Calculated properties

Task: estimate the DFT-r2SCAN result for the (111) facet of cubic Zr$_{3}$YN (Pm-3m).
Answer: work function 3.85 eV

Q: What does RPBE give for the (010) facet of monoclinic Bi$_{5}$InCd$_{2}$ (Cm)?
A: The work function is 4.06 eV.

Task: estimate the DFT (LDA) result for the (10-1) facet of monoclinic WGeAs (C2/m).
Answer: work function 4.93 eV

Task: estimate the DFT-r2SCAN result for the (110) facet of orthorhombic Ga$_{4}$Zn$_{4}$Hf$_{3}$ (Immm).
Answer: work function 4.37 eV